Calculated properties

Q: What does HSE06 give for the (110) surface of Al₂GeTe (I4̄2d) (19.0 Å thick layer)?
A: The surface energy γ is 0.66 J/m^2.

Q: What does HISS give for the (100) surface of Cd₂Zn₃SSe₄ (C2) (13.7 Å thick layer)?
A: The calculated VBM–CBM gap is 2.13 eV.

Q: What does GW (G₀W₀@r²SCAN) give for BaCu₂O₂ (I4₁/amd)?
A: The calculated max. energy gap near EF is 2.014 eV and the calculated occupied-unoccupied gap is 2.014 eV.

Q: What does PBEsol give for the (11-20) surface of PtAuAg2 (R-3m) (5.6 Å film)?
A: The work function is 4.66 eV.

Task: estimate the PBEsol result for the (110) surface of Zr₅C₂N₃ (I4/mmm) (9.2 Å thick layer).
Answer: surface energy γ 1.62 J/m^2

Task: estimate the MACE-MPA-0 (machine-learned potential) result for a neutral oxygen interstitial defect (Oᵢ) in Sr₂MgAu₄Ge₃ (P4̄m2) (30-atom supercell, elemental reference states).
Answer: E_form -2.74 eV

Q: What does HSE06 give for Ti6W3Co2Ni (Cmmm) (remark: doubtful: a missing or small moment may come from starting with too little spin, or none)?
A: The mixing energy relative to Ti₂WCo and Ti₂WNi in the P4/mmm structure is 115.6 meV atom⁻¹.

Q: What does MACE-MPA-0 (machine-learned potential) give for the (010) surface of TiFeSi (Pnma) (9.7 Å thick layer)?
A: The surface energy γ is 2.54 J/m^2.

Task: estimate the HSE06 result for the (100) surface of HfSn2GeO8 (Cmmm) (9.9 Å film).
Answer: surface energy γ 1.16 J/m^2

Q: What does PET-OMat-S (machine-learned potential) give for a neutral Se vacancy (site 2 of 6) in WMo3S2Se6 (Pm) (24-atom cell, from the pure elements) (remark: doubtful: it includes the strain energy of another functional's geometry)?
A: The E_form is 2.74 eV.

Task: estimate the r²SCAN result for the (101) surface of MgSc₂Pd₃ (P4/mmm) (9.3 Å thick layer).
Answer: surface energy γ 1.65 J/m^2

Task: estimate the r²SCAN result for K₂YScTe₈ (P422).
Answer: bulk elastic modulus 30 GPa

Q: What does PBEsol give for InPbClI2 (Cmcm)?
A: The harmonic mean of the directional hole effective masses is 0.608 m₀.

Q: What does PET-OMat-S (machine-learned potential) give for vanadium substituting for molybdenum in NbMoGe₄ (C2/m) (1-in-6 replacement)?
A: The ΔE_sub is 0.10 eV.

Q: What does N12 give for the neutral gold vacancy (V_Au) (next to 4 Au, 6 Mn and 2 Pd) in Mn₂PdAu₃ (Cmmm) (supercell size: 36 atoms)?
A: The electronic DOS in a window of about ±0.4 eV centered on the Fermi energy is 0.631 states/eV per atom, the net spin magnetization integrated over the cell is 0.000 μB and the maximum site-projected spin moment is 3.876 μB.

Q: What does r²SCAN+D3(BJ) give for vanadium substituting for niobium (site 2 of 2) in Nb₂W₂S₅Te₃ (P3m1) (1-in-6 replacement) (remark: doubtful)?
A: The spin polarisation near the Fermi level is -25.66 % and the net spin magnetization integrated over the cell is 5.357 μB.

Q: What does PET-OMAD-S (machine-learned potential) give for TiNb₄ (C2/m)?
A: The lowest optical phonon frequency at Γ (imaginary shown as negative) is 85.75 cm-1.

Task: estimate the HSE06+D3 result for a nanosheet of LaHBr₂ (P6₃/mmc) (2-layer).
Answer: IP 7.82 eV

Q: What does HSE06 give for zinc substituting for copper (Zn_Cu) in MgCuSb (Pnma) (1-in-8 replacement)?
A: The electronic DOS in a window of about ±0.4 eV centered on the Fermi energy is 0.137 states/eV per atom.

Task: estimate the r²SCAN result for MgZnHg₂STe₃ (Pm) (remark: doubtful: it includes the strain energy of another functional's geometry).
Answer: mixing energy relative to MgZn₃STe₃ and MgHg₃STe₃ in the Pm structure 3.046 meV atom⁻¹

Q: What does PET-OMat-S (machine-learned potential) give for the (010) surface of BaPd₂SnSb (P2₁/m) (4.7 Å thick layer)?
A: The surface energy γ is 0.56 J/m^2.

Task: estimate the rVV10 result for TeAsCl (P6₃mc).
Answer: calculated minimum direct energy gap 0.844 eV

Q: What does HSE06 give for Mg₂ScNbO₆ (R3)?
A: The calculated max. energy gap near EF is 5.499 eV and the calculated occupied-unoccupied gap is 5.499 eV.

Q: What does HSE06 give for the (010) surface of Ru₂CuAl₃ (Cmmm) (6.2 Å thick layer)?
A: The electronic DOS in a window of about ±0.2 eV centered on the Fermi energy is 0.339 states/eV per atom.